First-principles data

| formula | symmetry | functional | result |
|---|---|---|---|
| Y₃Mg₃IrCuGa | P6̄ | r²SCAN | Y 4d orbital occupancy per atom 2.3; EF-referenced center of mass of the occupied Y 4d partial DOS -1.95 eV; Ir 5d orbital occupancy per atom 8.2; EF-referenced center of mass of the occupied Ir 5d partial DOS -2.53 eV; Cu 3d orbital occupancy per atom 9.8; EF-referenced center of mass of the occupied Cu 3d partial DOS -3.15 eV |
| Ba₃Pd₈In | R3m | r²SCAN | In 5p orbital occupancy per atom 1.7; EF-referenced center of mass of the occupied In 5p partial DOS -2.92 eV |
| BiSAt | P2₁/m | r2SCAN+rVV10 | Bi 6s orbital occupancy per atom 2.0; DOS-weighted average of E − E_VBM over occupied Bi 6s states -9.92 eV; Bi 6p orbital occupancy per atom 2.3; S 3p orbital occupancy per atom 4.6; DOS-weighted average of E − E_VBM over occupied S 3p states -2.04 eV; At 6p orbital occupancy per atom 5.2 |
| TaCoNiZn | F4̄3m | r²SCAN | Zn 3d orbital occupancy per atom 9.9; EF-referenced center of mass of the occupied Zn 3d partial DOS -7.40 eV |
| FeGa₂S₄ | P3̄m1 | r2SCAN+rVV10 | Fe 3d orbital occupancy per atom 6.3; DOS-weighted average of E − E_VBM over occupied Fe 3d states -3.21 eV; Ga 4s orbital occupancy per atom 1.0; DOS-weighted average of E − E_VBM over occupied Ga 4s states -9.16 eV; Ga 4p orbital occupancy per atom 1.7; S 3p orbital occupancy per atom 4.7 |
| Pb₄Ti₂Ta₂O₁₃ | Imm2 | r²SCAN | Ta 5d orbital occupancy per atom 2.3; DOS-weighted average of E − E_VBM over occupied Ta 5d states -3.81 eV; O 2p orbital occupancy per atom 4.9; DOS-weighted average of E − E_VBM over occupied O 2p states -2.33 eV |
| Sr₂PdZnN | P2₁/m | r²SCAN | Pd 4d orbital occupancy per atom 9.7; EF-referenced center of mass of the occupied Pd 4d partial DOS -2.83 eV; Zn 3d orbital occupancy per atom 9.9; EF-referenced center of mass of the occupied Zn 3d partial DOS -7.37 eV; N 2p orbital occupancy per atom 4.8; EF-referenced center of mass of the occupied N 2p partial DOS -2.31 eV |
| SrSnVF₆ | P3̄1c | r2SCAN+U | Sn 5s orbital occupancy per atom 1.9; DOS-weighted average of E − E_VBM over occupied Sn 5s states -5.48 eV; Sn 5p orbital occupancy per atom 0.7; DOS-weighted average of E − E_VBM over occupied Sn 5p states -6.86 eV; V 3d orbital occupancy per atom 3.4; DOS-weighted average of E − E_VBM over occupied V 3d states -0.74 eV |
| SrMg₂Ga₂N₄ | Cm | r²SCAN | Ga 4s orbital occupancy per atom 0.8; DOS-weighted average of E − E_VBM over occupied Ga 4s states -7.70 eV; Ga 4p orbital occupancy per atom 1.0; DOS-weighted average of E − E_VBM over occupied Ga 4p states -3.05 eV; N 2p orbital occupancy per atom 4.6; DOS-weighted average of E − E_VBM over occupied N 2p states -1.86 eV |
| Y₆ZnS₅ | C2/m | r²SCAN | Y 4d orbital occupancy per atom 2.2; Zn 3d orbital occupancy per atom 9.9; EF-referenced center of mass of the occupied Zn 3d partial DOS -7.38 eV; S 3p orbital occupancy per atom 4.7; EF-referenced center of mass of the occupied S 3p partial DOS -5.25 eV |
| Ca₂BiCrO₆ | Cmc2₁ | r2SCAN+U | O 2p orbital occupancy per atom 5.0; DOS-weighted average of E − E_VBM over occupied O 2p states -3.69 eV |
| Ag2Ga8Al | C2/m | r²SCAN | Al 3p orbital occupancy per atom 2.3; EF-referenced center of mass of the occupied Al 3p partial DOS -4.30 eV |
| ScFeNiGe2 | I-4m2 | r²SCAN | Ge 4s orbital occupancy per atom 1.4; EF-referenced center of mass of the occupied Ge 4s partial DOS -9.65 eV; Ge 4p orbital occupancy per atom 3.3; EF-referenced center of mass of the occupied Ge 4p partial DOS -3.78 eV |
| Pb₂CdPuO₆ | C2/m | r2SCAN+U | Pu 6d orbital occupancy per atom 1.7; DOS-weighted average of E − E_VBM over occupied Pu 6d states -4.13 eV; Pu 5f orbital occupancy per atom 4.7; DOS-weighted average of E − E_VBM over occupied Pu 5f states -1.89 eV; O 2p orbital occupancy per atom 4.7; DOS-weighted average of E − E_VBM over occupied O 2p states -2.41 eV |
| Zr₂CuAuGa₂ | P3m1 | r²SCAN | Ga 4s orbital occupancy per atom 1.2; EF-referenced center of mass of the occupied Ga 4s partial DOS -6.98 eV; Ga 4p orbital occupancy per atom 2.6; EF-referenced center of mass of the occupied Ga 4p partial DOS -2.88 eV |
| K₅BiO₅ | C2/c | r²SCAN | O 2p orbital occupancy per atom 5.1; DOS-weighted average of E − E_VBM over occupied O 2p states -0.94 eV |
| Co₃PdGa₄ | Pmmm | r²SCAN | Co 3d orbital occupancy per atom 8.0; EF-referenced center of mass of the occupied Co 3d partial DOS -2.11 eV; Pd 4d orbital occupancy per atom 9.3; EF-referenced center of mass of the occupied Pd 4d partial DOS -4.36 eV; Ga 4s orbital occupancy per atom 1.0; EF-referenced center of mass of the occupied Ga 4s partial DOS -7.96 eV |
| La₂CuScS₅ | Cmc2₁ | r²SCAN | La 5d orbital occupancy per atom 1.7; La 4f orbital occupancy per atom 0.2; DOS-weighted average of E − E_VBM over occupied La 4f states -2.46 eV; Cu 3d orbital occupancy per atom 9.7; DOS-weighted average of E − E_VBM over occupied Cu 3d states -2.03 eV; Sc 3d orbital occupancy per atom 1.7 |
| Sc₈Ni₂Au | C2/m | r²SCAN | Sc 3d orbital occupancy per atom 1.9; EF-referenced center of mass of the occupied Sc 3d partial DOS -1.30 eV; Ni 3d orbital occupancy per atom 8.9; EF-referenced center of mass of the occupied Ni 3d partial DOS -2.34 eV; Au 5d orbital occupancy per atom 9.6; EF-referenced center of mass of the occupied Au 5d partial DOS -5.04 eV |
| YCu₉Sn₂ | P4/mbm | r²SCAN | Sn 5p orbital occupancy per atom 3.3; EF-referenced center of mass of the occupied Sn 5p partial DOS -3.68 eV |
| Ca₃Au₇Sn₂Ge₂ | Imm2 | r²SCAN | Ge 4s orbital occupancy per atom 1.6; EF-referenced center of mass of the occupied Ge 4s partial DOS -9.02 eV; Ge 4p orbital occupancy per atom 3.4; EF-referenced center of mass of the occupied Ge 4p partial DOS -3.54 eV |
| Ca₂Pd₅InGe₂ | P4/mbm | r²SCAN | Pd 4d orbital occupancy per atom 9.4; EF-referenced center of mass of the occupied Pd 4d partial DOS -3.38 eV; In 5s orbital occupancy per atom 1.2; EF-referenced center of mass of the occupied In 5s partial DOS -6.30 eV; In 5p orbital occupancy per atom 2.3; EF-referenced center of mass of the occupied In 5p partial DOS -2.91 eV |
| KIrO₃ | Pn3̄ | r²SCAN | K 3p orbital occupancy per atom 6.0; EF-referenced center of mass of the occupied K 3p partial DOS -13.36 eV; Ir 5d orbital occupancy per atom 6.4; EF-referenced center of mass of the occupied Ir 5d partial DOS -4.34 eV; O 2p orbital occupancy per atom 4.9; EF-referenced center of mass of the occupied O 2p partial DOS -4.11 eV |
| Co₃Ge₂Si | P1 | r²SCAN | Co 3d orbital occupancy per atom 8.1; EF-referenced center of mass of the occupied Co 3d partial DOS -1.96 eV; Ge 4s orbital occupancy per atom 1.4; EF-referenced center of mass of the occupied Ge 4s partial DOS -9.76 eV; Ge 4p orbital occupancy per atom 2.8; EF-referenced center of mass of the occupied Ge 4p partial DOS -5.11 eV |